DFT results

compound & symmetry & system & theory & result & experiment \\
\hline
InGaAl2N4 & R-3m & at 10 GPa & r2SCAN & lowest optical phonon at the zone centre (negative if imaginary) 119.5 cm⁻¹; mean lattice thermal conductivity at 300 K 16.92 W/(m K); lattice thermal conductivity across the c axis at 300 K 18.95 W/(m K); lattice thermal conductivity along the c axis at 300 K 12.87 W/(m K); mean lattice thermal conductivity at 300 K with a single isotope of each element 17.01 W/(m K) & - \\
B1 Ca2 Co2 Si1 & #71 & -3% biaxial strain in (100), no Poisson relaxation & r2SCAN & lowest optical phonon at the zone centre (negative if imaginary) 108.2 cm⁻¹ & - \\
Cs1 Cu3 O2 & #164 & - & PBEsol & lowest optical phonon at the zone centre (negative if imaginary) 40.38 cm⁻¹; mean electronic relative permittivity 4.954; mean lattice thermal conductivity at 300 K 1.187 W/(m K); lattice thermal conductivity across the c axis at 300 K 1.575 W/(m K); lattice thermal conductivity along the c axis at 300 K 0.412 W/(m K); mean lattice thermal conductivity at 300 K with a single isotope of each element 1.202 W/(m K) & - \\
Al5 Ga1 P5 Sb1 & #156 & - & PBEsol & lowest optical phonon at the zone centre (negative if imaginary) 42.98 cm⁻¹; mean lattice thermal conductivity at 300 K 20.05 W/(m K); lattice thermal conductivity across the c axis at 300 K 25.85 W/(m K); lattice thermal conductivity along the c axis at 300 K 8.443 W/(m K); mean lattice thermal conductivity at 300 K with a single isotope of each element 20.22 W/(m K) & - \\
Ir1 Pt1 Zn1 Zr1 & #119 & - & HSE06 & lowest optical phonon at the zone centre (negative if imaginary) 124.1 cm⁻¹ & - \\
Nb1 Sb2 Ta1 & #25 & - & PBEsol & lowest optical phonon at the zone centre (negative if imaginary) 51.61 cm⁻¹ & - \\
L12 Pt3In & Pm-3m & +1.6% biaxial strain in the (111) plane & HISS & lowest optical phonon at the zone centre (negative if imaginary) 101.6 cm⁻¹ & - \\
Pb1 Si1 Sn2 & #187 & - & HSEsol & lowest optical phonon at the zone centre (negative if imaginary) 21.70 cm⁻¹ & - \\
Bi1 Li1 Zr1 & #129 & at the lattice parameters of ScZrBi & HSE06 & lowest optical phonon at the zone centre (negative if imaginary) 37.24 cm⁻¹ & - \\
Cu1 Lu1 O2 & #166 & +2% biaxial strain in (10$\bar{1}$0), no Poisson relaxation & HSE06 & lowest optical phonon at the zone centre (negative if imaginary) 110.8 cm⁻¹ & - \\
Ge1 La2 O6 Ti1 & #148 & - & MACE-MPA-0 (machine-learned potential) & lowest optical phonon at the zone centre (negative if imaginary) -217.3 cm⁻¹ & - \\
Ga1 Si1 Sr1 Zn2 & #107 & +1.6% uniaxial deformation along [100] & MACE-MPA-0 (machine-learned potential) & lowest optical phonon at the zone centre (negative if imaginary) 54.50 cm⁻¹ & - \\
In1 Pd3 & #221 & +0.75% (111) biaxial strain & LDA & lowest optical phonon at the zone centre (negative if imaginary) 125.3 cm⁻¹ & - \\
Ga2 Zn1 Zr1 & #123 & at 1.5 gigapascals & HISS & lowest optical phonon at the zone centre (negative if imaginary) 132.4 cm⁻¹ & - \\
Sc3AsS2Se4 & Cm & +1.5% uniaxial strain along [010] & MACE-MPA-0+D3(BJ) (machine-learned potential) & lowest optical phonon at the zone centre (negative if imaginary) 67.41 cm⁻¹ & - \\
C1 Ga2 Re2 Y1 & #123 & - & HISS & lowest optical phonon at the zone centre (negative if imaginary) 96.33 cm⁻¹ & - \\
Ga1 Ge1 Ir1 & #216 & at the lattice parameters of CoGaGe & HISS & lowest optical phonon at the zone centre (negative if imaginary) 248.2 cm⁻¹ & - \\
Ge1 Ir1 Ru1 Ti1 & #119 & at the lattice parameters of TiIrCoGe & PBEsol & lowest optical phonon at the zone centre (negative if imaginary) 124.2 cm⁻¹ & - \\
Au2 Sc1 Si2 & #139 & - & optPBE-vdW & lowest optical phonon at the zone centre (negative if imaginary) 22.70 cm⁻¹ & - \\
Ca3 Mg1 O4 & #215 & - & PBEsol & lowest optical phonon at the zone centre (negative if imaginary) 162.2 cm⁻¹ & - \\
Ga1 Pd2 Sc1 & #123 & - & HSE06 & lowest optical phonon at the zone centre (negative if imaginary) 91.77 cm⁻¹ & - \\
Au1 O2 Rh1 & #194 & - & PET-MAD-S 1.6 (machine-learned potential) & lowest optical phonon at the zone centre (negative if imaginary) 49.98 cm⁻¹; mean lattice thermal conductivity at 300 K 76.65 W/(m K); lattice thermal conductivity across the c axis at 300 K 81.56 W/(m K); lattice thermal conductivity along the c axis at 300 K 66.82 W/(m K); mean lattice thermal conductivity at 300 K with a single isotope of each element 76.76 W/(m K) & - \\
Al5 As4 Sb1 & #119 & - & PET-MAD-S 1.6 (machine-learned potential) & lowest optical phonon at the zone centre (negative if imaginary) 63.09 cm⁻¹ & - \\
AgBiF4 & I41/amd & +2.4% biaxial strain in the (001) plane & CAM-B3LYP & lowest optical phonon at the zone centre (negative if imaginary) -55.76 cm⁻¹ & - \\
Hf1 Mg1 Sc1 & #156 & - & HSE12 & lowest optical phonon at the zone centre (negative if imaginary) 98.52 cm⁻¹ & - \\
LiNbO3-type MgTiO3 & R3c & +2% uniaxial strain along [11-20], other dimensions held & PBEsol & lowest optical phonon at the zone centre (negative if imaginary) 231.6 cm⁻¹; mean electronic relative permittivity 5.131; long-wavelength refractive index (mean over directions) 2.265 & unstrained MgTiO3 (geikielite (hexagonal), R-3): refractive index 2.19 (mean index) \\
Bi2 F1 Ga1 O4 & #12 & - & PBEsol & lowest optical phonon at the zone centre (negative if imaginary) 46.97 cm⁻¹; mean electronic relative permittivity 6.126; long-wavelength refractive index (mean over directions) 2.475 & - \\
Ba2 O6 Sb1 Y1 & #148 & - & r2SCAN & lowest optical phonon at the zone centre (negative if imaginary) 22.43 cm⁻¹ & - \\
Al3 N2 P1 & #156 & - & r2SCAN & lowest optical phonon at the zone centre (negative if imaginary) 75.36 cm⁻¹ & - \\
Cd1 Pb1 S1 Te1 & #160 & - & BEEF-vdW & lowest optical phonon at the zone centre (negative if imaginary) 33.70 cm⁻¹ & - \\
Ge2 Nb1 Ti3 & #107 & - & PET-OMAD-S (machine-learned potential) & lowest optical phonon at the zone centre (negative if imaginary) 113.2 cm⁻¹ & - \\
zinc-blende SiGe & - & +2.4% biaxial strain in (110), no Poisson relaxation & GFN1-xTB (tight binding) & lowest optical phonon at the zone centre (negative if imaginary) 294.5 cm⁻¹ & - \\